Simulation summary

Compound, Symmetry, System, Method, Remark, Result, experiment
Al6NP3Sb2, P3m1, at 1.5 GPa, SCAN, -, density of states within about 0.4 eV of the Fermi level 0.082 states/eV per atom, -
FeSb, Cmcm, -2.4% biaxial strain in the (001) plane, GGA-PBEsol, -, "density of states within about 0.4 eV of the Fermi level 0.855 states/eV per atom; largest spin moment on one atom 1.304 μB; mean in-plane stress, positive in tension -5.559 GPa", -
PdMn, Pm-3m, on the lattice of HgMn, SCAN, -, density of states within about 0.4 eV of the Fermi level 0.481 states/eV per atom; largest spin moment on one atom 4.205 μB, "unstrained PdMn (CuAuI type, P4/mmm): ordered moment 4.4 μB (for Mn, 298 K, neutron diffraction)"
SnSi5Ge5C, Pm, -1% uniaxial strain parallel to [100], GFN1-xTB (tight binding), -, "density of states within about 0.4 eV of the Fermi level 0.148 states/eV per atom; energy relative to the unstrained cell 0.633 meV/atom; uniaxial stress, positive in tension -0.961 GPa", -
InSb-IV, Cmcm, -, LDA, -, density of states within about 0.4 eV of the Fermi level 0.387 states/eV per atom; shear modulus (Hill average) 14.25 GPa; Young's modulus (Hill average) 37.65 GPa; Poisson's ratio (Hill average) 0.321; longitudinal speed of sound in a polycrystal 2.712 km/s; transverse speed of sound in a polycrystal 1.391 km/s, "InSb (F-43m): shear modulus 23 GPa (isotropic average), longitudinal speed of sound 3.4 km/s, transverse speed of sound 1.91 km/s (293 K); InSb (sphalerite, F-43m): Poisson's ratio 0.27; InSb (zincblende, F-43m): Young's modulus 61.9 GPa (isotropic polycrystal average)"
Pd2Co3, I4/mmm, spin polarization neglected, GGA-PBE, -, density of states within about 0.4 eV of the Fermi level 2.319 states/eV per atom, -
Cr2NiSe4, Fd-3m, -, GGA-PBE, doubtful, density of states within about 0.4 eV of the Fermi level 0.551 states/eV per atom; spin polarisation near the Fermi level 56.71 %; largest spin moment on one atom 2.780 μB, -
Co4Fe9Mn3, Pmmm, -0.75% uniaxial strain parallel to [001], GGA-PBEsol, -, density of states within about 0.4 eV of the Fermi level 0.981 states/eV per atom; spin polarisation near the Fermi level 19.79 %; largest spin moment on one atom 2.486 μB, -
Mo2WTaSe8, Pmm2, under biaxial strain of -2.4% in the (010) plane, optB88-vdW, doubtful, density of states within about 0.4 eV of the Fermi level 0.297 states/eV per atom, -
YBi2, Cmce, -, GGA-PBEsol, -, density of states within about 0.4 eV of the Fermi level 0.402 states/eV per atom, -
SbB5N6, P-6m2, fixed AlB5N6 cell, rVV10, -, density of states within about 0.4 eV of the Fermi level 0.101 states/eV per atom, -
KCo2In9, P6/mmm, -, GGA-PBEsol, -, density of states within about 0.4 eV of the Fermi level 0.319 states/eV per atom, -